Computed values

We ran DFT (PBE) on cubic strontium titanium oxide (Pm-3m, cubic) (biaxially strained by +1.5% in the (001) plane) and found that its energy relative to the unstrained cell is 5.676 meV/atom and its mean in-plane stress, positive in tension is 4.863 GPa.

We ran PET-MAD-S 1.6 (machine-learned potential) on Hf2GeSiTe2 (P-4m2, tetragonal) ((001) biaxial strain, ε∥ = +3%, ε⊥ = 0) (remark: doubtful: it relaxed to a cell whose proportions differ from the given one's by over 8%) and found that its energy relative to the unstrained cell is 24.31 meV/atom and its mean in-plane stress, positive in tension is 5.312 GPa.

We ran rigid-ion Morse (force field) on Ge3SiO8 (R-3) (+1.2% biaxial strain in the (0001) plane) and found that its energy relative to the unstrained cell is 3.918 meV/atom and its mean in-plane stress, positive in tension is 5.886 GPa.

When CdHgZnTe3 (P3m1, trigonal) (biaxially strained by -2.4% in the (0001) plane) is calculated with PET-MAD-S 1.6 (machine-learned potential), the energy relative to the unstrained cell is 8.955 meV/atom and the mean in-plane stress, positive in tension is -1.876 GPa.

We ran PET-OMAD-S (machine-learned potential) on Ti2Nb2CN3 (Pmmm, orthorhombic) (uniaxially strained by -0.5% along [010]) and found that its energy relative to the unstrained cell is 0.455 meV/atom and its uniaxial stress, positive in tension is -2.881 GPa.

We ran PBE+D3 on fluorite CdF2 (Fm-3m) (+2.4% biaxial strain in the (111) plane) and found that its energy relative to the unstrained cell is 4.787 meV/atom and its mean in-plane stress, positive in tension is 2.257 GPa.

When Sc5InN6 (C2/m, monoclinic) (biaxially strained by -0.8% in the (001) plane) is calculated with DFT (PBE), the energy relative to the unstrained cell is 2.002 meV/atom and the mean in-plane stress, positive in tension is -3.270 GPa.

When c-boron monophosphide (uniaxially strained by -2% along [110]) is calculated with DFT (PBE), the energy relative to the unstrained cell is 5.767 meV/atom and the uniaxial stress, positive in tension is -7.934 GPa.

We ran PET-MAD-S 1.6 (machine-learned potential) on ordered Hf0.5Ti0.5Se2 (Cmmm, orthorhombic) (uniaxially strained by +4.5% along [100]) and found that its energy relative to the unstrained cell is 20.49 meV/atom and its uniaxial stress, positive in tension is 5.775 GPa.

When Ni3Bi4 (C2/m, monoclinic) (biaxially strained by +3% in the (001) plane) is calculated with SevenNet-l3i5 (machine-learned potential), the energy relative to the unstrained cell is 9.286 meV/atom and the mean in-plane stress, positive in tension is 2.268 GPa.

When an ultrathin sheet of Sb2SSeTe (biaxial in-plane strain ε = +1.5%) is calculated with DFT (LDA), the energy relative to the unstrained cell is 3.280 meV/atom and the mean in-plane stress, positive in tension is 1.367 N/m.

When an ultrathin sheet of AsSbSTe2 (biaxial in-plane strain ε = +1%) is calculated with DFT (PBE), the energy relative to the unstrained cell is 1.743 meV/atom and the mean in-plane stress, positive in tension is 0.927 N/m.

We ran DFT (PBEsol) on ordered In0.25Ga0.75Sb (P3m1, trigonal) (biaxially strained by -3% in the (0001) plane) and found that its energy relative to the unstrained cell is 18.96 meV/atom and its mean in-plane stress, positive in tension is -3.545 GPa.

When W4S3Se5 (P3m1) (+1.5% uniaxial strain along [0001]) is calculated with GFN1-xTB (tight binding), the energy relative to the unstrained cell is 0.929 meV/atom and the uniaxial stress, positive in tension is 1.024 GPa.

When Hf4AlN3 (P63/mmc, hexagonal) (biaxially strained by -1% in the (0001) plane) is calculated with PET-OMAD-S (machine-learned potential), the energy relative to the unstrained cell is 2.842 meV/atom and the mean in-plane stress, positive in tension is -3.471 GPa.

We ran PBE+D3(BJ) on Nb2Mo2SSe7 (P3m1, trigonal) (biaxially strained by +1% in the (0001) plane) and found that its energy relative to the unstrained cell is 2.398 meV/atom and its mean in-plane stress, positive in tension is 2.017 GPa.

We ran PET-OMat-S (machine-learned potential) on Ba2SnTiO6 (P4/mmm, tetragonal) (+3% axial strain along [100] at fixed cross-section) and found that its energy relative to the unstrained cell is 9.073 meV/atom and its uniaxial stress, positive in tension is 6.626 GPa.

We ran DFT (PBE) on an ultrathin sheet of BiNbSe4 (uniaxially strained in-plane by +0.75%, normal to a shortest lattice vector) and found that its energy relative to the unstrained cell is 0.454 meV/atom and its uniaxial stress, positive in tension is 0.436 N/m.

When ordered GaSe0.75S0.25 (P3m1, trigonal) (biaxially strained by -3% in the (0001) plane) is calculated with PET-OMAD-S+D3(BJ) (machine-learned potential), the energy relative to the unstrained cell is 17.18 meV/atom and the mean in-plane stress, positive in tension is -4.369 GPa.

We ran DFT (LDA) on GeSb2SeTe3 (Cm, monoclinic) (biaxially strained by -3% in the (010) plane) and found that its energy relative to the unstrained cell is 14.74 meV/atom and its mean in-plane stress, positive in tension is -2.881 GPa.

When tetragonal perovskite barium titanium oxide (biaxially strained by +0.75% in the (100) plane) is calculated with CHGNet 0.3.0+D3(BJ) (machine-learned potential), the energy relative to the unstrained cell is 0.944 meV/atom and the mean in-plane stress, positive in tension is 1.487 GPa.

When ZrPtS4 (P2/m) (+1.6% biaxial strain in the (100) plane, other dimensions held) is calculated with PBE+D3(BJ), the energy relative to the unstrained cell is 4.623 meV/atom and the mean in-plane stress, positive in tension is 2.380 GPa.

We ran PET-OMat-S+D3(BJ) (machine-learned potential) on a sheet of WSSe (+4% uniaxial strain along a shortest lattice vector) and found that its energy relative to the unstrained cell is 16.43 meV/atom and its uniaxial stress, positive in tension is 4.223 N/m.

When RbYAl8 (C2/m, monoclinic) (biaxially strained by +1% in the (010) plane) is calculated with DFT (LDA), the energy relative to the unstrained cell is 1.555 meV/atom and the mean in-plane stress, positive in tension is 1.162 GPa.